a free-standing (001) film of 6 cation layers cut from non-polar orthorhombic (Pbcn) HfO2, indexed on a 4.9 × 5.7 × 5.2 Å cell, with 1 H2O taken up on each face per 28 Å² cell
functional: r²SCAN+rVV10
remark: not checked against measurements
average metal–oxygen bond distance for surface O bonded to 2 cations: 1.96 Å
average Bader charge on surface O atoms bonded to 2 cations: -1.26 e
average metal–oxygen bond distance for surface O bonded to 3 cations: 2.11 Å
average Bader charge on surface O atoms bonded to 3 cations: -1.35 e
average M–OH bond length for surface OH coordinated to 1 cation: 2.03 Å
⟨q_Bader⟩ of μ_1-OH at the surface: -0.68 e

isolated slab with 6 metal-atom layers built from bulk ferroelectric Pca21 Hf0.5Zr0.5O2 in the (100) orientation, polar c axis, alternating Hf and Zr planes, 2×1 supercell, clean surfaces
functional: r²SCAN+rVV10
remark: not checked against measurements
mean bond distance from O to its 2 nearest-neighbor cations at the surface the polarization points away from: 1.96 Å
avg. O Bader charge (bound to 2 cations, negative polar face): -1.22 e
mean bond distance from O to its 3 nearest-neighbor cations at the surface the polarization points away from: 2.10 Å
avg. O Bader charge (bound to 3 cations, negative polar face): -1.33 e
mean bond distance from O to its 4 nearest-neighbor cations at the surface the polarization points away from: 2.20 Å
avg. O Bader charge (bound to 4 cations, negative polar face): -1.36 e

isolated slab with 6 metal-atom layers built from bulk ferroelectric Pca21 ZrO2 in the (100) orientation, polar axis along c, under +1.5% biaxial strain, clean surfaces
functional: r²SCAN+rVV10
remark: not checked against measurements; it may have no barrier to the lower form; only metastable
average metal–oxygen bond distance for surface O bonded to 2 cations: 2.04 Å
average Bader charge on surface O atoms bonded to 2 cations: -1.27 e
average metal–oxygen bond distance for surface O bonded to 3 cations: 2.12 Å
average Bader charge on surface O atoms bonded to 3 cations: -1.33 e
average metal–oxygen bond distance for surface O bonded to 4 cations: 2.26 Å
average Bader charge on surface O atoms bonded to 4 cations: -1.35 e